[DD-PBE0 on HSE06 geometries] c-silicon, As-Pt pair (As(Si)–Pt(Si)), charge -1, spin 1, about C3v symmetry, nucleus: Si with 1 Pt at 2.31 Å and 3 Si at 2.33 to 2.36 Å, 2.31 Å from the atom with the most spin, mean of 3 alike (remark: the ground state is unsure; sensitive to the k-mesh; rough, as it's sensitive to the k-mesh; the isotropic part lacks core polarization): isotropic hyperfine constant a(²⁹Si) = -48.3 MHz, anisotropic ²⁹Si hyperfine constant b (A∥ = a + 2b) = -9.15 MHz
[PBEsol on HSE06 geometries] disilicon dinitride oxide (Si2N2O) (space group Cmc2_1), N-on-O antisite defect (N(O)), charge 0, spin 1/2, about Cs symmetry, nucleus: Si with 1 O at 1.62 Å and 3 N at 1.72 Å, 4.17 Å from the atom with the most spin, mean of 2 alike (remark: the isotropic part lacks core polarization): isotropic hyperfine constant a(²⁹Si) = -4.92 MHz, anisotropic ²⁹Si hyperfine constant b (A∥ = a + 2b) = -0.69 MHz
[DD-PBE0 on HSE06 geometries] beta-silicon nitride, Au atom occupying a Si lattice site (Au(Si)), charge -2, spin 1/2, about C1 symmetry, nucleus: Si with 4 N at 1.67 to 1.75 Å, 3.14 Å from the atom with the most spin (remark: the isotropic part lacks core polarization): isotropic hyperfine constant a(²⁹Si) = 3.15 MHz, anisotropic ²⁹Si hyperfine constant b (A∥ = a + 2b) = -2.14 MHz
[PBEsol on HSE06 geometries] α-quartz silica, Al atom occupying a Si lattice site (Al(Si)), charge +1, spin 1, about C2 symmetry, nucleus: Si with 4 O at 1.60 to 1.61 Å, 3.73 Å from the atom with the most spin, mean of 2 alike (remark: HSE06, which gave the structure, may spread the hole too far; the isotropic part lacks core polarization): isotropic hyperfine constant a(²⁹Si) = 2.98 MHz, anisotropic ²⁹Si hyperfine constant b (A∥ = a + 2b) = -0.29 MHz